Computed values

## W7Mo5 in Cmmm, V substituting for W (site 2 of 3), 1 in 14
PET-OMAD-S (machine-learned potential) results
substitution energy: -0.38 eV

## ordered VPtS₀.₅Se₃.₅ in Pm, substitutional tellurium on the selenium site (site 2 of 7), substitution level 1/14
BEEF-vdW results
remark: doubtful: it includes the strain energy of another functional's geometry
substitution energy: 0.41 eV

## Cs2Ag2HfSe4 in C222, Nb substituting for Hf, 1 in 4
r2SCAN meta-GGA results
substitution energy: 2.36 eV

## Sn₂Pb₅S₅Se₂ in Cm, substitutional aluminum on the lead site (site 1 of 5), substitution level 1/15
PET-MAD-S 1.6 (machine-learned potential) results
substitution energy: -0.13 eV

## Au₆ZrMg in C2/m, substitutional tantalum on the zirconium site, substitution level 1/4
r2SCAN meta-GGA results
substitution energy: 2.04 eV

## AsO₂ (arsenic dioxide), substitutional selenium on the oxygen site (site 1 of 3) in a sheet, substitution level 1/16
MACE-MPA-0 (machine-learned potential) results
substitution energy: 2.74 eV

## chalcopyrite zinc silicon arsenide in I-42d, substitutional gallium on the silicon site, substitution level 1/8
MACE-MPA-0 (machine-learned potential) results
substitution energy: -0.12 eV

## Li₂B₂S₅ in Cmcm, substitutional germanium on the boron site, substitution level 1/8
LAK results
remark: doubtful: it includes the strain energy of another functional's geometry
substitution energy: 1.88 eV

## PdNa₂S₂ in Cmc2₁, substitutional oxygen on the sulfur site (5-fold site), substitution level 1/20
HSE06 hybrid DFT results
substitution energy: 0.30 eV

## rhombohedral BaTiO3 in R3m, Si substituting for O, 1 in 21
GAM results
remark: doubtful: it includes the strain energy of another functional's geometry
substitution energy: 8.68 eV

## SnNa₂Br₄ in Cmmm, substitutional thallium on the tin site, substitution level 1/4
r2SCAN meta-GGA results
substitution energy: 0.42 eV

## Al₃ZnSr₂ in Cm, substitutional barium on the strontium site (site 2 of 2), substitution level 1/8
HSE06 hybrid DFT results
substitution energy: 0.12 eV

## AlCuPt₂ in P4/mmm, substitutional lithium on the platinum site, substitution level 1/16
DFT (PBEsol) results
substitution energy: 0.63 eV

## SbSI in C2/m, Se substituting for I, 1 in 12
r²SCAN+D3(BJ) results
substitution energy: 1.54 eV

## Zn₇Se₂Te₅ in Cm, substitutional bismuth on the tellurium site (site 1 of 5), substitution level 1/15
r2SCAN meta-GGA results
substitution energy: 2.13 eV

## AlIrF₆ in R-3, substitutional manganese on the iridium site, substitution level 1/4
mBEEF results
remark: doubtful: it includes the strain energy of another functional's geometry
substitution energy: -5.65 eV

## SnGe4 in C2/m, In substituting for Sn, 1 in 6
DFT-LDA results
remark: doubtful: it includes the strain energy of another functional's geometry
substitution energy: -0.09 eV

## ordered In₀.₂Al₀.₈P₀.₂As₀.₈ in Cm, substitutional selenium on the phosphorus site, substitution level 1/5
r²SCAN+D4 results
remark: doubtful: it includes the strain energy of another functional's geometry
substitution energy: 0.77 eV

## BaSbAs in P2₁/m, substitutional lanthanum on the barium site, substitution level 1/8
HSE06 hybrid DFT results
remark: doubtful: it includes the strain energy of another functional's geometry
substitution energy: -0.63 eV

## RhSn2 in I4/mcm, Re substituting for Sn, 1 in 16
r2SCAN meta-GGA results
substitution energy: 3.07 eV

## Ag3CuAl2 in P3m1, Si substituting for Al (site 2 of 2), 1 in 8
DFT (PBEsol) results
substitution energy: 0.52 eV

## Ti₅HfC₃ in C2/m, substitutional molybdenum on the hafnium site, substitution level 1/4
r²SCAN+SOC results
remark: doubtful: it includes the strain energy of another functional's geometry
substitution energy: 0.19 eV

## MoZrN₂ in R-3, substitutional scandium on the zirconium site (site 2 of 2), substitution level 1/12
TM results
remark: doubtful: it includes the strain energy of another functional's geometry
substitution energy: -0.02 eV

## W in Im-3m, Bi substituting for W, 1 in 32
HSE06 hybrid DFT results
remark: doubtful
substitution energy: 3.70 eV

## Sc₈As₃PSe₄ in R-3m, substitutional boron on the selenium site (site 1 of 2), substitution level 1/8
DFT (PBEsol) results
substitution energy: 3.30 eV

## CuPtBa in P-6m2, substitutional lanthanum on the barium site, substitution level 1/8
PET-OMat-S (machine-learned potential) results
substitution energy: -0.65 eV

## ordered Mg₀.₆₂₅Zn₀.₃₇₅O in P2/m, substitutional gallium on the magnesium site (site 3 of 3), substitution level 1/10
HSE06 hybrid DFT results
remark: doubtful: it includes the strain energy of another functional's geometry
substitution energy: 4.60 eV

## HfZr2MoC4 in P-1, F substituting for C (next to 2 Hf, 1 Mo and 3 Zr), 1 in 16
r2SCAN meta-GGA results
substitution energy: -3.19 eV

## NbVC in P3m1, S substituting for C (next to 6 V), 1 in 12
HSE06 hybrid DFT results
substitution energy: 0.23 eV

## Pd₁₁Mn in Immm, substitutional silver on the palladium site (site 2 of 5), substitution level 1/33
SevenNet-0 (machine-learned potential) results
remark: not the ground state
substitution energy: 0.18 eV

## A15 AuV₃, substitutional arsenic on the vanadium site, substitution level 1/24
DFT (PBEsol) results
substitution energy: 0.09 eV

## WMg₃N₄ in Pmn2₁, substitutional tantalum on the tungsten site, substitution level 1/4
LAK results
remark: doubtful: it includes the strain energy of another functional's geometry
substitution energy: 0.88 eV